DFT results

* SiO2 in the amorphous state, reaction Si-O + H2O → Si-OH + H-O of one molecule with one Si-O bond, for the bond with the lowest-lying transition state identified: r2SCAN on r2SCAN+rVV10 geometries (remark: barely checked against measurements; a learned potential made the glass; probably about 0.2 eV too low, to judge by coupled cluster on molecules; the attacked bond doesn't fully break) activation barrier (from the molecule's lowest state beside the bond) 0.79 eV
* hydrogen-terminated Si(001)-2×1 surface, in-plane strain −1.5% (positive = tensile), reaction SiH2(g) + H* → SiH3* (insertion in a surface bond) at a surface Si atom, 2.29 nm² slab cell: r2SCAN+rVV10 (remark: not checked against measurements; no saddle was found) activation barrier (from the start of the path) 0.00 eV